DFT results

fcc elemental iron | PET-OMat-S (machine-learned potential) (remark: not the ground state) | bulk modulus: 106 GPa; vs expt.: bulk modulus 127 GPa (fcc, zero-pressure term of linear pressure fit, synchrotron X-ray diffraction)
CrNa2O6Ti (P4/mmm, No. 123) | PET-MAD-S 1.6 (machine-learned potential) | bulk modulus: 178 GPa
zinc-blende gallium(III) antimonide (F-43m, No. 216) | PET-OMAD-S (machine-learned potential) | bulk modulus: 48 GPa; vs expt.: bulk modulus 55 GPa (crystalline)
AlPt3SnZn3 (Amm2, No. 38) | PET-OMAD-S (machine-learned potential) | bulk modulus: 142 GPa
rock-salt lithium chloride (Fm-3m, No. 225) | PBEsol+SOC | bulk modulus: 35 GPa; vs expt.: bulk modulus 31.5 GPa (NaCl type)
S5Ta2 (I4/mmm, No. 139) | PET-OMAD-S (machine-learned potential) | bulk modulus: 62 GPa
VW3 (Cmmm, No. 65) | PBEsol | bulk modulus: 290 GPa
Al2In (I4/mmm, No. 139) | PET-OMAD-S (machine-learned potential) | bulk modulus: 57 GPa
GaN2Y (P-4m2, No. 115) | PET-OMat-S (machine-learned potential) | bulk modulus: 120 GPa
Al2CoMo (P4/mmm, No. 123) | MACE-MPA-0 (machine-learned potential) | bulk modulus: 172 GPa
GaAlP2 (P3m1), on the lattice of GaAlAs2 | PBE | bulk modulus: 43 GPa
C8PbSi7 (P3m1, No. 156) | MACE-MPA-0 (machine-learned potential) | bulk modulus: 213 GPa